Calculated properties

We ran r2SCAN shifted to the HSE06 gap on MgSnTeO6 in P-31c, trigonal and found that its long-wavelength refractive index is 1.85, its ε∞ is 3.43, its 589 nm refractive index is 1.88, its optical anisotropy Δn in the long-wavelength limit is 0.075, its birefringence (λ = 589 nm) is 0.075 and its Abbe number is 43. We ran r2SCAN+U on Cu8O7 in I-4m2, tetragonal and found that its spin polarization P at the Fermi energy is -100 %. When Cu2ZnB2O6 in P2_1/c, monoclinic is calculated with r2SCAN+U, the average Bader volume of Cu is 9.9 Å^3, the average Bader volume of Zn is 9.2 Å^3, the average Bader volume of B is 1.5 Å^3 and the average Bader volume of O is 13.1 Å^3. We ran r2SCAN+rVV10 on tetragonal Rb2TeBr6 and found that its me* (∥ ab) is 0.49 mₑ and its effective electron mass in the c direction is 0.46 mₑ. We ran r2SCAN+rVV10 shifted to the HSE06 gap on C16H18Cl2N2OZn in P-1, triclinic and found that its refractive index (589 nm, 53° from c) is 1.67, its n(589 nm) at 13° from the a axis is 1.78 and its refractive index (589 nm, 37° from c) is 2.14. When La5NiRe3O16 in P-1 is calculated with r2SCAN+U, the ∂Eg/∂p is -4.0 meV/GPa, the theoretical derivative of the band gap with respect to ln V is 0.61 eV, the theoretical volume deformation potential of the minimum direct band gap is 0.43 eV, the logarithmic volume derivative of the magnetic moment is 0.10 and the B is 152 GPa. We ran r²SCAN on ScRh4Sn3 in I4/mmm, tetragonal and found that its avg. Bader charge (Sc) is 1.59 e, its avg. Bader charge (Rh) is -0.81 e and its avg. Bader charge (Sn) is 0.55 e. We ran r2SCAN shifted to the HSE06 gap on monoclinic Ba2CuSi2O7 and found that its index of refraction along b at a wavelength of 589 nm is 1.68, its refractive index (589 nm, 21° from c) is 1.71 and its n(589 nm) at 40° from the a axis is 1.72.